Simulation summary

the learned potential PET-MAD, at its own relaxed structure and not DFT's gives Y2Ge3N6 in Fdd2 a volume in a learned potential, at its own relaxed structure of 13.78 Å³ per atom, a formation energy in a learned potential, at its own relaxed structures of -0.799 eV per atom and an energy above rivals in a learned potential, at its own relaxed structures of 20 meV per atom.